{"formula": "H-passivated Si(100)-2×1 surface made up of H–Si–Si–H dimers", "case": "band of the Si-H stretch of SiH bonded to three Si (4 modes per cell) at the reacting site before the step Si-H* + SiCl4 → Si-SiCl3* + HCl, 1.2 nm² cell", "xc": "rev-vdW-DF2", "remark": "not checked against measurements", "IR band intensity per simulation cell (electric field along the surface normal) [km/mol]": 69}